Relaxed structures from a DFT study of the gas-phase ligand exchange SiH3OCH3 + AlH3 → SiH4 + AlH2(CH3O)

They can include metastable forms and fragments. Learned potentials proposed many of the starting structures.

The reactants' complex (1 Al, 1 C, 9 H, 1 O and 1 Si atoms, singlet), relaxed in ωB97X-D3(BJ):
13
pbc="F F F"
C 0.672 1.35 0.454
H 1.64 1.581 -0.012
H 0.797 1.164 1.531
H -0.024 2.186 0.302
O 0.096 0.191 -0.178
Si 0.996 -1.206 -0.53
H 0.603 -1.698 -1.862
H 0.812 -2.206 0.54
H 2.402 -0.727 -0.54
Al -1.824 -0.108 0.051
H -2.472 1.008 -0.889
H -1.975 0.079 1.633
H -1.723 -1.615 -0.5
